Calculated properties

BaZnO2 in Pna21 by DFT-r2SCAN => mean Bader effective charge Q_B of Ba 1.52 e, mean Bader effective charge Q_B of Zn 1.22 e, mean Bader effective charge Q_B of O -1.37 e
Li2VBr2Cl2 in Cmmm, No. 65 by r²SCAN+U => mean Bader effective charge Q_B of Li 0.92 e, mean Bader effective charge Q_B of V 1.37 e, mean Bader effective charge Q_B of Br -0.74 e, mean Bader effective charge Q_B of Cl -0.86 e
Rb10Te4S in I4/m by r²SCAN+rVV10 => mean Bader effective charge Q_B of Rb 0.76 e, mean Bader effective charge Q_B of Te -1.51 e, mean Bader effective charge Q_B of S -1.56 e
Y3Co2Ge4 in C2/m, No. 12 by DFT-r2SCAN => mean Bader effective charge Q_B of Y 1.62 e, mean Bader effective charge Q_B of Co -0.39 e, mean Bader effective charge Q_B of Ge -1.02 e
C5H16Cl2O9P2Zn in P-1, No. 2 by r²SCAN+rVV10 => mean Bader effective charge Q_B of Zn 1.48 e, mean Bader effective charge Q_B of H 0.26 e, mean Bader effective charge Q_B of C 0.00 e, mean Bader effective charge Q_B of P 3.66 e, mean Bader effective charge Q_B of O -1.40 e, mean Bader effective charge Q_B of Cl -0.22 e
PdAsO4·H2O in C2/c, No. 15 by DFT-r2SCAN => mean Bader effective charge Q_B of Pd 1.41 e, mean Bader effective charge Q_B of H 0.66 e, mean Bader effective charge Q_B of As 2.82 e, mean Bader effective charge Q_B of O -1.11 e
Ag4SiTe5 in I4, No. 79 by r²SCAN+rVV10 => mean Bader effective charge Q_B of Ag 0.19 e, mean Bader effective charge Q_B of Si 0.65 e, mean Bader effective charge Q_B of Te -0.28 e
Y2Ti2O7 in C2/m, No. 12 by DFT-r2SCAN => mean Bader effective charge Q_B of Y 2.27 e, mean Bader effective charge Q_B of Ti 2.29 e, mean Bader effective charge Q_B of O -1.30 e
Gd3CCl3 in I4132, No. 214 by DFT-r2SCAN => mean Bader effective charge Q_B of Gd 1.58 e, mean Bader effective charge Q_B of C -2.27 e, mean Bader effective charge Q_B of Cl -0.82 e
Zr6RhTe2 in P-62m, No. 189 by DFT-r2SCAN => mean Bader effective charge Q_B of Zr 0.98 e, mean Bader effective charge Q_B of Rh -2.43 e, mean Bader effective charge Q_B of Te -1.72 e
V9Se8 in P1 by DFT-r2SCAN => mean Bader effective charge Q_B of V 0.95 e, mean Bader effective charge Q_B of Se -1.07 e
CsPbI2Cl in P4/mmm by r²SCAN+rVV10 => mean Bader effective charge Q_B of Cs 0.88 e, mean Bader effective charge Q_B of Pb 1.12 e, mean Bader effective charge Q_B of I -0.63 e, mean Bader effective charge Q_B of Cl -0.74 e
RaCl2·H2O in Pnma, No. 62 by DFT-r2SCAN => mean Bader effective charge Q_B of Ra 1.68 e, mean Bader effective charge Q_B of O -1.24 e, mean Bader effective charge Q_B of H 0.61 e, mean Bader effective charge Q_B of Cl -0.82 e
BaIn2Se4 in I422 by r²SCAN+rVV10 => mean Bader effective charge Q_B of Ba 1.50 e, mean Bader effective charge Q_B of In 1.12 e, mean Bader effective charge Q_B of Se -0.93 e
RuPtAg in P4/nmm, No. 129 by DFT-r2SCAN => mean Bader effective charge Q_B of Ru 0.22 e, mean Bader effective charge Q_B of Pt -0.34 e, mean Bader effective charge Q_B of Ag 0.12 e
Mn2FePd8 in C2/m, No. 12 by DFT-r2SCAN => mean Bader effective charge Q_B of Mn 0.90 e, mean Bader effective charge Q_B of Fe 0.85 e, mean Bader effective charge Q_B of Pd -0.33 e